Calculated properties

| compound | symmetry | case | method | remark | result |
|---|---|---|---|---|---|
| Ca10N4SeS3 | P1 | - | PET-OMAD-S (machine-learned potential) | - | VRH shear modulus G 33.53 GPa; E_Hill 85.12 GPa; VRH Poisson's ratio 0.269; longitudinal sound velocity v_l (polycrystalline) 6.094 km s⁻¹; polycrystalline shear wave velocity 3.425 km s⁻¹; θ_D from elastic constants 415.3 K |
| HfNbCPb | P-3m1 | - | PBEsol | - | average DOS within approximately ±0.2 eV of the Fermi level 0.414 states/eV per atom |
| Cu₂SrO₂ | I4₁/amd | (001)-plane biaxial strain: -1% | rigid-ion Morse (force field) | doubtful: it relaxed to a cell whose proportions differ from the given one's by over 8% | atomic volume 13.5 Å³ per atom |
| GdRbSeS | P2/m | - | SevenNet-l3i5+D3(BJ) (machine-learned potential) | - | formation enthalpy -1.89 eV atom⁻¹ |
| YLa₅As₆ | C2/m | - | r2SCAN | - | formation enthalpy -1.84 eV atom⁻¹ |
| Se₂I | C2/m | - | SevenNet-l3i5+D3(BJ) (machine-learned potential) | - | formation enthalpy -0.14 eV atom⁻¹ |
| Cu₂SrO₃ | Pmmn | -1% uniaxial deformation along [001] | PBEsol | - | atomic volume 13.0 Å³ per atom |
| K2Ag2CuPdS4 | Cm | - | r2SCAN+D3(BJ) | doubtful: it includes the strain energy of another functional's geometry | formation enthalpy -0.60 eV atom⁻¹ |
| Mn3Co2PtNi2 | Fmm2 | -2.4% biaxial strain in the (001) plane | PBEsol | doubtful | average DOS within approximately ±0.4 eV of the Fermi level 1.157 states/eV per atom; maximum site-projected spin moment 2.713 μB; strain-induced change in total energy 15.91 meV/atom; avg. in-plane stress (+ = tension) -9.821 GPa |
| AlCoRu | Cmcm | - | PBEsol | - | magnetic moment 0.63 μB/atom |
| MnFe₂ | Immm | - | PBEsol+DMFT | not the ground state | long-time d-shell moment in the paramagnet (maximum over sites) 0.698 μB; maximum equal-time d-shell moment 2.181 μB; quasiparticle mass enhancement 1/Z 1.971 |
| Ag₈SbP₂ | C2/m | - | optPBE-vdW | - | formation enthalpy 0.14 eV atom⁻¹ |
| MnGa₄CuSe₈ | R3m | at the lattice parameters of CuIn₄MnSe₈ | HSE06 | - | calculated energy gap 0.00 eV |
| Cd₄SnSe₄Te | R3m | - | HSE06 | - | average DOS within approximately ±0.2 eV of the Fermi level 0.107 states/eV per atom |
| NbMnPd6 | P4/mmm | - | LDA | doubtful: it includes the strain energy of another functional's geometry | formation enthalpy -0.30 eV atom⁻¹ |
| Al₄CO₄ | Cmc2₁ | (001)-plane biaxial strain: +2% | PBEsol | doubtful: two programs disagree under PBEsol | strain-induced change in total energy 7.058 meV/atom |
| SnInO₃ | P-31m | (0001)-plane biaxial strain: -1.6% | mTASK | - | strong-absorption onset (α = 10 μm⁻¹) 3.822 eV; power reflection coefficient at 589 nm 9.901 %; n at 589 nm 1.918; extinction coefficient κ (λ = 589 nm) 0.000; n at 193 nm 1.873; extinction coefficient κ (λ = 193 nm) 0.630 |
| Ir₆AgNi | P4/mmm | - | PBEsol | - | bulk modulus 315 GPa |
| GeH3BrClF | Pnma | - | r2SCAN+D3(BJ) | - | directionally averaged hole effective mass (harmonic mean) 2.623 m_0 |
| Sc₄AsTeSe₃ | P1 | atomic ordering with P1 symmetry | HSE06 | - | average DOS within approximately ±0.4 eV of the Fermi level 0.282 states/eV per atom |
| TiMg₆Se₈ | Fm-3m | - | SevenNet-l3i5 (machine-learned potential) | - | formation enthalpy -1.18 eV atom⁻¹ |
| Pd₃Pt₂Si₄ | P3m1 | at the lattice parameters of Pt₂Ni₃Si₄ | mBEEF | - | average DOS within approximately ±0.2 eV of the Fermi level 0.355 states/eV per atom |
| AuNi2IO6 | R3 | - | PET-OMat-S (machine-learned potential) | without LO-TO splitting | maximum zone-center phonon frequency (no LO-TO splitting) 565 cm-1 |
| CH₄N₂Te | Pnma | - | HSE06+D3 | - | mass per unit volume 2.526 g/cm^3; nearest-neighbor distance averaged over all atoms 1.188 Å; cell length a 8.219 Å; unit-cell edge length b 9.114 Å; cell length c 6.026 Å; d_avg (Te site to first-shell neighbours) 2.096 Å |